compound	system	method	remark	result
Ge (Fd-3m) with Be on 0.781% of the Ge sites (3.4×10²⁰ cm⁻³)	periodic array of neutral dopants, at the undoped r2SCAN lattice, no spin-orbit coupling, conduction band edge taken at L	r2SCAN	not checked against measurements	Γ-valley offset from the conduction band edge in the undoped material -0.062 eV; doping-induced shift of the Γ valley relative to the conduction band edge 0.017 eV; Ec(0.81 ΓX) − E_CBM in the undoped host 0.346 eV; energy shift upon doping of the conduction valley at 0.81 of the Γ–X distance, measured from the band edge -0.005 eV
GaAlAs2 (space group P-4m2) with 12.5% of the Al atoms replaced by Zn (1.4×10²¹ cm⁻³)	ordered alloy, periodic array of neutral dopants, at the undoped r2SCAN lattice, no spin-orbit coupling	TASK on r2SCAN geometries	not checked against measurements	Γ-valley offset from the conduction band edge in the undoped material 0.159 eV; doping-induced shift of the Γ valley relative to the conduction band edge -0.015 eV; undoped-host energy of the Γ–M conduction valley 0.94 of the way from Γ toward M, measured from the CBM 0.352 eV; shift on doping of the conduction valley located 0.94 of the way from Γ to M relative to the conduction band minimum 0.040 eV
GaAlAs2 (space group P-4m2) with 6.25% of the As atoms replaced by S (1.4×10²¹ cm⁻³)	ordered alloy, periodic array of neutral dopants, at the undoped r2SCAN lattice, no spin-orbit coupling	TASK on r2SCAN geometries	not checked against measurements	Γ-valley offset from the conduction band edge in the undoped material 0.159 eV; doping-induced shift of the Γ valley relative to the conduction band edge -0.092 eV; undoped-host energy of the Γ–M conduction valley 0.94 of the way from Γ toward M, measured from the CBM 0.352 eV; shift on doping of the conduction valley located 0.94 of the way from Γ to M relative to the conduction band minimum 0.054 eV